{"compound": "BaO4Sr", "space_group": "Amm2", "method": "DFT (PBEsol)", "remark": "doubtful: the cell and its end members may not have kept one structure", "alloy formation enthalpy from the Cmcm parent compounds SrO2 and BaO2 [meV/atom]": 27.92}
{"compound": "Pd3O8", "space_group": "R-3", "method": "SevenNet-l3i5 (machine-learned potential)", "minimum optical phonon frequency ω_min at the Γ point (imaginary modes negative) [cm^-1]": 121.4}
{"compound": "GaBiS3", "space_group": "P21/m", "method": "r2SCAN meta-GGA", "formation enthalpy [eV/atom]": -0.53}
{"compound": "beta-Ge3N4", "space_group": "P63/m", "system": "-3% biaxial strain in the (10-10) plane", "method": "r2SCAN meta-GGA", "calculated smallest direct gap [eV]": 2.866}
{"compound": "Co2P2Zr", "space_group": "P-3m1", "method": "DFT (PBEsol)", "remark": "without LO-TO splitting", "highest-frequency Γ mode without LO–TO splitting [cm^-1]": 418}
{"compound": "AlGaSe5", "space_group": "I-4", "system": "under an applied pressure of 0.5 GPa", "method": "r2SCAN meta-GGA", "atomic volume [Å3/atom]": 24.8}
{"compound": "Al8P4As3Sb", "space_group": "P3m1", "system": "-0.75% uniaxial strain along [11-20]", "method": "r2SCAN meta-GGA", "minimum optical phonon frequency ω_min at the Γ point (imaginary modes negative) [cm^-1]": 36.68}
{"compound": "Ag2CdS4Zr", "space_group": "I-42m", "method": "DFT (PBEsol)", "minimum optical phonon frequency ω_min at the Γ point (imaginary modes negative) [cm^-1]": 30.27, "average ε∞": 7.383, "static refractive index n(0) averaged over directions": 2.717}
{"compound": "BaCO3", "space_group": "R3m", "system": "+1% biaxial strain parallel to (0001), zero out-of-plane strain", "method": "rev-vdW-DF2", "strain energy [meV/atom]": 1.001, "average of the two in-plane principal stresses (tension taken as positive) [GPa]": 1.633}
{"compound": "VSTe", "space_group": "R-3m", "method": "HSE06+D3(BJ)", "bulk modulus B0 [GPa]": 40}
{"compound": "Y4SeS5", "space_group": "Cm", "method": "r2SCAN+D3(BJ)", "conduction-band effective mass [m₀]": 0.45}
{"compound": "Co2Ga3Mn", "space_group": "P4/mmm", "system": "-3.6% biaxial strain parallel to (110), zero out-of-plane strain", "method": "DFT (PBEsol)", "electronic density of states near the Fermi level (within about 0.2 eV) [states/eV per atom]": 0.427, "near-EF spin polarization [%]": -5.72, "largest on-site spin moment [μB]": 2.088, "strain energy [meV/atom]": 43.47, "average of the two in-plane principal stresses (tension taken as positive) [GPa]": -18.01}